a substrate-free film of 8 cation planes cut parallel to (100) from a halite-type MgO crystal (Fm-3m) (2×2 surface unit cell, area 35 Å², H2O adsorbed on both sides, 5 on each) was studied in r2SCAN+rVV10 (remark: not checked against measurements), where its mean bond length in cation layer 1 (counted from the surface, mean of both faces) equals 2.104 Å, its mean bond length in cation layer 2 (counted from the surface, mean of both faces) equals 2.090 Å, its mean bond length in cation layer 3 (counted from the surface, mean of both faces) equals 2.095 Å and its mean bond length in cation layer 4 (counted from the surface, mean of both faces) equals 2.093 Å.

Within r²SCAN, an H atom (neighbours Zn at 1.66 Å (which has 3 O), Zn at 1.83 Å (4 O); nearest O at 2.44 and 2.64 Å) at interstitial H (charge -1; as H on metal; nearest metals Zn at 1.7 Å, Zn at 1.8 Å, Zn at 2.4 Å, Zn at 2.6 Å and Zn at 2.6 Å) in amorphous InGaZnO_x (In/Ga/Zn molar ratio 1/1/4) (remark: such values missed their lab check, which had only other elements; a learned potential made the glass; usually not the lowest form at this charge; the sign means little, as η is near 1) is found to have a quadrupole coupling C_Q of ²H of 0.033 MHz and a field-gradient asymmetry η of 0.90.